Simulation summary

Task: estimate the DFT (PBEsol) result for a neutral Bi vacancy in RaMn2Bi2 (I4/mmm) (25-atom cell).
Answer: N(E) within ~0.4 eV of E_F 0.404 states/eV per atom and largest local magnetic moment (spin contribution) 3.886 μB

Task: estimate the HSEsol result for a (001) film of ZrMnGe (about 14 Å thick (on the ordered crystal's own axes), with Ti for the outermost Zr).
Answer: theoretical energy band gap 0.00 eV

Q: What does DFT (r2SCAN) give for aluminum replacing gallium (site 1 of 3) in Sr2Ir3AuGa4 (C222, orthorhombic) (substituted fraction x = 1/12)?
A: The a-axis length is 6.045 Å, the length of lattice vector b is 6.088 Å, the unit-cell parameter c is 10.53 Å, the average of the 4 shortest interatomic distances from the doping site is 2.518 Å and the volume change per atom is -0.223 %.

Q: What does SevenNet-l3i5 (machine-learned potential) give for zirconium replacing titanium in La3TiSb5 (P63/mcm, hexagonal) (substituted fraction x = 1/4)?
A: The substitution energy E_sub is -0.49 eV.

Q: What does HISS give for Ta3Pd2 (I4/mmm, tetragonal)?
A: The N(E) within ~0.4 eV of E_F is 0.525 states/eV per atom.

Task: estimate the DFT (r2SCAN) result for the Nb5Ga3 (101) surface (I4/mcm, tetragonal) (thickness t = 9.0 Å).
Answer: E_vac − E_F 4.06 eV

Task: estimate the HISS result for Y3Ir2NiAl3 (P31m, trigonal).
Answer: N(E) within ~0.4 eV of E_F 0.468 states/eV per atom

Q: What does hybrid DFT (HSE06) give for neutral interstitial mercury in CdHgZn3Te5 (Cm, monoclinic) (30 atoms per supercell, pure elements as reference)?
A: The E_f is 1.92 eV.